DFT results

1. aqueous reaction Si(NH2)3-NHSiF3 + HF + H3O⁺ (Si–N cleavage, silicon nitride cluster model), 3 further explicit waters, etchant at 1 mol/L, its parts already together, associative path: ωB97M-V/SMD//B3LYP-D4 (remark: this method missed its lab check) 4-H-transfer TS4 electronic energy relative to the reactant asymptote -170.6 kJ/mol
2. nucleophilic cleavage by F⁻ of the Si–N bond in the SiF3-NHSiF3 cluster model of Si3N4 in aqueous media, 3 further explicit waters, etchant at 1 mol/L, associative path: ωB97M-V/SMD//B3LYP-D4 (remark: this method missed its lab check) electronic energy change from the isolated reactants to the fourth TS (cleavage of the silicon–nitrogen bond) -123.5 kJ/mol, Eel(product complex) − Eel(separated reactants) -144.7 kJ/mol